crystal	symmetry	case	measured	theory	remark	result
ClRe₃Se₄	No. 2	-	band gap = 1.58 eV (electronic gap, exfoliated multilayer flakes)	HSE06@PBE	-	theoretical band gap 1.65 eV
CdGeLi₂Se₄	No. 121	In-on-Cd substitution, 1 in 5	-	PBEsol+D3(BJ)-ATM	doubtful	substitutional energy 0.52 eV
vanadium dioxide(R)	-	W-on-vanadium substitution, 1 in 8	-	DFT (PBE)	-	substitutional energy 0.68 eV
CGe₂Si₃	No. 44	(100) slab, 3.6 Å film	-	DFT (PBE)	-	E_vac − E_CBM 4.09 eV